Calculated properties

formula; system; functional; remark; O 1s BE shift (initial state only) vs. mean O BE of the defect-free film [eV]; initial-state O 1s core-level binding energy shift relative to the same atom in the defect-free structure [eV]
amorphous-phase InGaZnO4; "O atom (bonded to 2 In and 2 Ga; 3.00 Å from the defect) at an O vacancy (charge 0; the missing O was bonded to 1 In, 1 Ga and 1 Zn; nearest metals In at 1.4 Å, Ga at 1.6 Å, Zn at 2.3 Å, Zn at 2.8 Å and Zn at 3.0 Å)"; r2SCAN meta-GGA; "not checked against measurements; a learned potential made the glass; with the core hole its sign may differ"; 0.01; 0.11